## α-alumina, nitrogen–carbon complex (N_O–C_O), charge state +3, C1 symmetry
RPBE at r²SCAN's lattice results
carbon–nitrogen bond distance in the defect center: 1.297 Å

## bare Rh(111), C atom (bonded to N and 2 C, and to Rh of the surface; one of 2 alike) of intact adsorbed benzotriazole, coverage 1.01 per nm²
r²SCAN+rVV10 results
interatomic distance between bonded C and N atoms: 1.38 Å
shortest C–C bond: 1.43 Å
length of the longest carbon–carbon bond: 1.46 Å
bond length between adsorbate C and surface Rh: 2.18 Å
height z (z = 0 at the top heavy atom of the adsorbate-free surface): 2.0 Å

## Mo(110)-(2×1) with 0.5 ML of O in threefold hollow sites, C atom (bonded to 2 N, and to Mo of the surface) of intact adsorbed 1,3-dimethylimidazol-2-ylidene, at a coverage of 0.89/nm²
r²SCAN+rVV10 results
interatomic distance between bonded C and N atoms: 1.37 Å
bond length between adsorbate C and surface Mo: 2.30 Å
height z (z = 0 at the top heavy atom of the adsorbate-free surface): 1.3 Å

## β-silicon nitride, carbon interstitial (Cᵢ), defect charge 0, Cs point symmetry
RPBE at r²SCAN's lattice results
carbon–nitrogen bond distance in the defect center: 1.407 Å

## α-cristobalite SiO₂(101) surface with 4.9 single silanol groups per nm², C atom (in C8H19MoN2O; bonded to N and 3 C; one of 2 alike) of the adsorbed product of the step O-Mo(NtBu)2(NMe2)* + H2O → O-Mo(NtBu)2(OH)* + HNMe2 (earlier: Mo(NtBu)2(NMe2)2 binds at O-H and loses NMe2 as HNMe2), at a coverage of 0.61/nm²
r²SCAN+rVV10 results
remark: the product may have lower forms
interatomic distance between bonded C and N atoms: 1.45 Å
C–C bond length: 1.53 Å
height z (z = 0 at the top heavy atom of the adsorbate-free surface): 3.2 Å

## bare Co(0001), C atom (in C6H6N; bonded to N and 2 C, and to Co of the surface) of the adsorbed product of the step aniline → NHPh* + H* (aniline dissociates at a bond to H), coverage 1.19 per nm²
r²SCAN+rVV10 results
remark: the product may have lower forms
interatomic distance between bonded C and N atoms: 1.39 Å
C–C bond length: 1.44 Å
bond length between adsorbate C and surface Co: 1.98 Å
height z (z = 0 at the top heavy atom of the adsorbate-free surface): 2.0 Å

## m-hafnium oxide, nitrogen–carbon complex (N_O–C_O), defect charge +1, O site with CN = 3, C1 point symmetry
r²SCAN results
carbon–nitrogen bond distance in the defect center: 1.290 Å
total magnetic moment (spin contribution): 0 Bohr magnetons

## bare, unpassivated (100) TiN, C atom (bonded to N and 2 C; 3.3 Å above the adsorbate-free surface's top heavy atom) of intact adsorbed benzotriazole, at a coverage of 0.86/nm²
r²SCAN+rVV10 results
interatomic distance between bonded C and N atoms: 1.36 Å
shortest C–C bond: 1.39 Å
length of the longest carbon–carbon bond: 1.41 Å

## adsorbate-free Ru(0001), C atom (bonded to N and 2 C) of intact adsorbed aniline, at a coverage of 0.99/nm²
r²SCAN+rVV10 results
interatomic distance between bonded C and N atoms: 1.41 Å
C–C bond length: 1.43 Å
height z (z = 0 at the top heavy atom of the adsorbate-free surface): 2.1 Å

## gaseous (tert-butylimido)tris(ethylmethylamido)tantalum (Ta(NtBu)(NEtMe)3), C atom (bonded to N and 3 C), isolated gas-phase molecule
r²SCAN+rVV10 results
interatomic distance between bonded C and N atoms: 1.43 Å
C–C bond length: 1.53 Å

## TiSi₂(001) (Strukturbericht C54, clean surface), C atom (in C12H29N3Ta; bonded to N and 3 C) of reacted Ta(NtBu)(NEt2)3 (split into C12H29N3Ta (on Si and Ti) and C4H10N (on Si and Ti)), at a coverage of 0.64/nm²
r²SCAN+rVV10 results
remark: the thin slab distorts; the surface is metastable, as it has a lower form; other products may be lower
interatomic distance between bonded C and N atoms: 1.43 Å
shortest C–C bond: 1.53 Å
length of the longest carbon–carbon bond: 1.54 Å
height z (z = 0 at the top heavy atom of the adsorbate-free surface): 3.7 Å